La₄PdAg [P4/mcc] by r2SCAN => average Bader volume of La 31.3 Å^3, average Bader volume of Pd 28.1 Å^3, average Bader volume of Ag 30.1 Å^3
Mg2Co3 [C2/m] by r2SCAN => average Bader volume of Mg 6.2 Å^3, average Bader volume of Co 18.8 Å^3
C₈H₁₀FNO₄ [C2] by r2SCAN+rVV10 => average Bader volume of C 7.1 Å^3, average Bader volume of H 4.4 Å^3, average Bader volume of O 17.4 Å^3, average Bader volume of N 11.8 Å^3, average Bader volume of F 15.1 Å^3
Bi₂CdF₁₂ [P-1] by r2SCAN+rVV10 => average Bader volume of Bi 11.7 Å^3, average Bader volume of Cd 14.1 Å^3, average Bader volume of F 14.8 Å^3
Ru₆AlSi₅ [Immm] by r2SCAN => average Bader volume of Ru 16.0 Å^3, average Bader volume of Al 4.3 Å^3, average Bader volume of Si 9.7 Å^3
Fe₁₂SiB₅ [Immm] by r2SCAN => average Bader volume of Fe 10.0 Å^3, average Bader volume of Si 12.7 Å^3, average Bader volume of B 8.2 Å^3
ThCr2Si2-type SmCo₂Si₂ by r2SCAN => average Bader volume of Sm 16.8 Å^3, average Bader volume of Co 13.7 Å^3, average Bader volume of Si 15.2 Å^3
Y₂Ru [I4/mcm] by r2SCAN => average Bader volume of Y 20.1 Å^3, average Bader volume of Ru 33.1 Å^3
RhIr2Al8 [Immm] by r2SCAN => average Bader volume of Rh 28.6 Å^3, average Bader volume of Ir 37.8 Å^3, average Bader volume of Al 7.4 Å^3
K₂AgSbBr₆ [P2₁/c] by r2SCAN+rVV10 => average Bader volume of K 21.7 Å^3, average Bader volume of Ag 19.7 Å^3, average Bader volume of Sb 20.5 Å^3, average Bader volume of Br 38.1 Å^3
CuV₂Se₄ [Pm] by r2SCAN => average Bader volume of Cu 14.6 Å^3, average Bader volume of V 10.3 Å^3, average Bader volume of Se 26.5 Å^3
Rb2ThTeO6 [Fm-3m] by r2SCAN => average Bader volume of Rb 21.3 Å^3, average Bader volume of Th 17.7 Å^3, average Bader volume of Te 8.6 Å^3, average Bader volume of O 14.2 Å^3
TlMoH₂Cl₈ [P-1] by r2SCAN+U+rVV10 => average Bader volume of Tl 30.4 Å^3, average Bader volume of Mo 11.2 Å^3, average Bader volume of H 3.4 Å^3, average Bader volume of Cl 28.1 Å^3
Sn₆As₂TeS₃ [C2/m] by r2SCAN+rVV10 => average Bader volume of Sn 22.6 Å^3, average Bader volume of As 26.7 Å^3, average Bader volume of Te 35.6 Å^3, average Bader volume of S 25.6 Å^3
Ag₆W₃O₈(TeO₃)₄ [C2/c] by r2SCAN => average Bader volume of Ag 19.5 Å^3, average Bader volume of W 9.3 Å^3, average Bader volume of Te 16.7 Å^3, average Bader volume of O 13.3 Å^3
Y5ZnS4 [I4/m] by r2SCAN => average Bader volume of Y 15.7 Å^3, average Bader volume of Zn 30.9 Å^3, average Bader volume of S 27.4 Å^3
InSn₄ [Cmmm] by r2SCAN => average Bader volume of In 26.5 Å^3, average Bader volume of Sn 27.6 Å^3
La₆CoIr₂Au [R3] by r2SCAN => average Bader volume of La 28.6 Å^3, average Bader volume of Co 26.9 Å^3, average Bader volume of Ir 34.9 Å^3, average Bader volume of Au 36.1 Å^3
Ca2Ir4PtB4 [Fmmm] by r2SCAN => average Bader volume of Ca 12.6 Å^3, average Bader volume of Ir 18.9 Å^3, average Bader volume of Pt 20.7 Å^3, average Bader volume of B 8.0 Å^3
CuNi₂SeS₂ [Cmc2₁] by r2SCAN => average Bader volume of Cu 13.4 Å^3, average Bader volume of Ni 12.5 Å^3, average Bader volume of Se 24.6 Å^3, average Bader volume of S 21.3 Å^3
Cu₆Zn₅ [Immm] by r2SCAN => average Bader volume of Cu 13.0 Å^3, average Bader volume of Zn 12.5 Å^3
Na₂CuV₂O₄F₆·2H₂O [P2₁/c] by r2SCAN+U => average Bader volume of Na 8.1 Å^3, average Bader volume of Cu 9.1 Å^3, average Bader volume of V 6.4 Å^3, average Bader volume of O 15.0 Å^3, average Bader volume of H 1.8 Å^3, average Bader volume of F 13.9 Å^3
Ca₃NiMnO₆ [R-3c] by r2SCAN+U => average Bader volume of Ca 11.3 Å^3, average Bader volume of Ni 10.2 Å^3, average Bader volume of Mn 6.4 Å^3, average Bader volume of O 12.6 Å^3
Ir2P [Fm-3m] by r2SCAN => average Bader volume of Ir 16.3 Å^3, average Bader volume of P 10.2 Å^3